{"formula": "bare C54-phase TiSi2(001)", "case": "surface Ti atom (bonded to H and 8 Si, and to C of the adsorbate; 0.1 Å above the adsorbate-free surface's top heavy atom) beside intact adsorbed GaMe3, areal coverage of 0.64 per square nanometer", "xc": "r2SCAN ΔSCF on r2SCAN+rVV10 geometries", "remark": "its lab check passed, but had no case like this; the thin slab distorts; the surface is metastable, as it has a lower form; at best metastable, as a reacted form is lower", "Ti 2p3/2 relative binding energy (substrate line set to zero) [eV]": 0.67, "ΔBE_initial(Ti 2p3/2) vs. substrate peak [eV]": 1.04, "final-state relaxation term in BE(Ti 2p3/2) − BE(substrate Ti 2p3/2) [eV]": -0.37}
{"formula": "clean TiN(100) slab", "case": "surface Ti atom (bonded to 5 N, and to Cl of the adsorbate; level with the adsorbate-free surface's top heavy atom; one of 2 alike) beside the adsorbed product of the step MoO2Cl2 → MoO2Cl* + Cl*, areal coverage of 0.86 per square nanometer", "xc": "RPBE ΔSCF on r2SCAN+rVV10 geometries", "remark": "its lab check passed, but had no case like this; the product may have lower forms", "Ti 2p3/2 relative binding energy (substrate line set to zero) [eV]": 0.24}